DFT results

When gaseous Ga(iPr)3 (name: triisopropylgallium) is calculated with ωB97X-D3(BJ), the Hirshfeld charge of the gallium atom is 0.48 e and the Hirshfeld charge on each isopropyl ligand is -0.16 e.
When gaseous GaMe(NMe2) (name: (dimethylamido)(methyl)gallium) is calculated with ωB97X-D3(BJ), the Hirshfeld charge of the gallium atom is 0.32 e, the Hirshfeld charge of the methyl ligand is -0.14 e, the net charge on the dimethylamino ligand from Hirshfeld population analysis is -0.18 e, the net Hirshfeld spin population at the Ga site is 0.75, the Hirshfeld spin population on CH₃ is 0.16 and the sum of Hirshfeld atomic spin populations over the dimethylamido ligand is 0.09.
We ran ωB97X-D3(BJ) on gaseous GaClBr2⁻ (doublet, anion of: dibromochlorogallium) and found that its Hirshfeld charge of the gallium atom is 0.12 e, its Hirshfeld charge of the chlorine atom is -0.37 e, its Hirshfeld charge per Br atom is -0.37 e, its net Hirshfeld spin population at the Ga site is 0.65, its net Hirshfeld spin population at the Cl site is 0.10 and its Hirshfeld spin population on each Br atom is 0.12.
We ran ωB97X-D3(BJ) on gaseous GaMe(CF3)⁺ (singlet, cation of: methyl(trifluoromethyl)gallium) and found that its Hirshfeld charge of the gallium atom is 0.88 e, its Hirshfeld charge of the methyl ligand is 0.11 e and its Hirshfeld charge on the CF₃ group is 0.01 e.
We ran ωB97X-D3(BJ) on gaseous GaMe2(acac) (name: (acetylacetonato)dimethylgallium) and found that its Hirshfeld charge of the gallium atom is 0.49 e, its Hirshfeld charge q(CH3) of each methyl ligand is -0.17 e and its Hirshfeld partial charge on the acetylacetonate (acac) group is -0.14 e.
When gaseous GaMe2(CF3)⁻ (doublet, anion of: dimethyl(trifluoromethyl)gallium) is calculated with ωB97X-D3(BJ), the Hirshfeld charge of the gallium atom is 0.07 e, the Hirshfeld charge q(CH3) of each methyl ligand is -0.31 e, the Hirshfeld charge on the CF₃ group is -0.44 e, the net Hirshfeld spin population at the Ga site is 0.74, the unpaired spin population on each methyl ligand from Hirshfeld analysis is 0.09 and the spin population on CF₃ (Hirshfeld) is 0.08.
When gaseous GaMe3(C2H4)⁺ (doublet, cation of: (ethylene)trimethylgallium) is calculated with ωB97X-D3(BJ), the Hirshfeld charge of the gallium atom is 0.54 e, the min. Hirshfeld charge per Me ligand is -0.04 e, the maximum Hirshfeld charge on a single methyl ligand is 0.23 e, the Hirshfeld group charge of the ethene (C2H4) moiety is 0.31 e, the net Hirshfeld spin population at the Ga site is 0.14 and the lowest methyl ligand spin population (Hirshfeld) is 0.05.
When gaseous GaMe (name: methylgallium) is calculated with ωB97X-D3(BJ), the Hirshfeld charge of the gallium atom is 0.23 e and the Hirshfeld charge of the methyl ligand is -0.23 e.
When gaseous Ga(acac)3⁻ (doublet, anion of: tris(acetylacetonato)gallium) is calculated with ωB97X-D3(BJ), the Hirshfeld charge of the gallium atom is 0.61 e, the least positive Hirshfeld charge on one acetylacetonato ligand is -0.92 e, the most positive Hirshfeld charge on one acetylacetonato ligand is -0.34 e, the net Hirshfeld spin population at the Ga site is 0.01, the lowest Hirshfeld spin population on one acetylacetonato ligand is 0.00 and the highest Hirshfeld spin population on one acetylacetonato ligand is 0.97.
When gaseous GaMe3(NHMe2) (name: (dimethylamine)trimethylgallium) is calculated with ωB97X-D3(BJ), the Hirshfeld charge of the gallium atom is 0.38 e, the Hirshfeld charge q(CH3) of each methyl ligand is -0.22 e and the Hirshfeld charge on the dimethylamine ligand is 0.29 e.
We ran ωB97X-D3(BJ) on gaseous GaBr3(OMe2) (name: tribromo(dimethyl ether)gallium) and found that its Hirshfeld charge of the gallium atom is 0.36 e, its Hirshfeld charge per Br atom is -0.20 e and its Hirshfeld charge on the dimethyl ether ligand is 0.26 e.
When gaseous Ga(OH)⁺ (doublet, cation of: hydroxogallium) is calculated with ωB97X-D3(BJ), the Hirshfeld charge of the gallium atom is 1.01 e, the Hirshfeld charge of the hydroxo ligand is -0.01 e, the net Hirshfeld spin population at the Ga site is 0.72 and the integrated spin density on the OH ligand (Hirshfeld partitioning) is 0.28.
When gaseous GaCl3(py)⁻ (doublet, anion of: trichloro(pyridine)gallium) is calculated with ωB97X-D3(BJ), the Hirshfeld charge of the gallium atom is 0.42 e, the Hirshfeld charge per Cl atom is -0.33 e, the Hirshfeld charge on the pyridine ligand is -0.46 e, the net Hirshfeld spin population at the Ga site is 0.02, the Hirshfeld spin population on each Cl atom is 0.01 and the Hirshfeld spin population on the pyridine ligand is 0.97.
When gaseous GaClBr⁻ (singlet, anion of: bromochlorogallium) is calculated with ωB97X-D3(BJ), the Hirshfeld charge of the gallium atom is -0.05 e, the Hirshfeld charge of the chlorine atom is -0.46 e and the Hirshfeld charge of the bromine atom is -0.49 e.
We ran ωB97X-D3(BJ) on gaseous GaMe(dmae) (name: (2-dimethylaminoethoxo)(methyl)gallium) and found that its Hirshfeld charge of the gallium atom is 0.25 e, its Hirshfeld charge of the methyl ligand is -0.17 e, its Hirshfeld charge on the 2-dimethylaminoethoxo ligand is -0.07 e, its net Hirshfeld spin population at the Ga site is 0.70, its Hirshfeld spin population on CH₃ is 0.15 and its Hirshfeld spin population on the 2-dimethylaminoethoxo ligand is 0.15.
When gaseous GaMe2(SMe)⁻ (doublet, anion of: (methanethiolato)dimethylgallium) is calculated with ωB97X-D3(BJ), the Hirshfeld charge of the gallium atom is 0.05 e, the Hirshfeld charge q(CH3) of each methyl ligand is -0.32 e, the Hirshfeld charge on the methanethiolato ligand is -0.42 e, the net Hirshfeld spin population at the Ga site is 0.70, the unpaired spin population on each methyl ligand from Hirshfeld analysis is 0.11 and the Hirshfeld spin population on the methanethiolato ligand is 0.11.
We ran ωB97X-D3(BJ) on gaseous GaHBr2⁺ (doublet, cation of: dibromohydridogallium) and found that its Hirshfeld charge of the gallium atom is 0.64 e, its Hirshfeld charge of the hydrogen atom is 0.01 e, its Hirshfeld charge per Br atom is 0.18 e, its net Hirshfeld spin population at the Ga site is 0.01, its net Hirshfeld spin population at the H site is 0.00 and its Hirshfeld spin population on each Br atom is 0.50.
We ran ωB97X-D3(BJ) on gaseous Ga(CF3)3 (name: tris(trifluoromethyl)gallium) and found that its Hirshfeld charge of the gallium atom is 0.52 e and its Hirshfeld charge on each trifluoromethyl ligand is -0.17 e.
When gaseous GaCl2(OSiH3) (name: dichloro(siloxo)gallium) is calculated with ωB97X-D3(BJ), the Hirshfeld charge of the gallium atom is 0.61 e, the Hirshfeld charge per Cl atom is -0.18 e and the Hirshfeld charge on the siloxo ligand is -0.26 e.
When gaseous GaMe(OEt)⁺ (singlet, cation of: ethoxo(methyl)gallium) is calculated with ωB97X-D3(BJ), the Hirshfeld charge of the gallium atom is 0.87 e, the Hirshfeld charge of the methyl ligand is 0.11 e and the sum of Hirshfeld atomic charges over the ethoxo ligand is 0.02 e.
When gaseous GaHI2⁻ (doublet, anion of: hydridodiiodogallium) is calculated with ωB97X-D3(BJ), the Hirshfeld charge of the gallium atom is -0.02 e, the Hirshfeld charge of the hydrogen atom is -0.18 e, the Hirshfeld charge per I atom is -0.40 e, the net Hirshfeld spin population at the Ga site is 0.67, the net Hirshfeld spin population at the H site is 0.10 and the Hirshfeld spin population on each I atom is 0.12.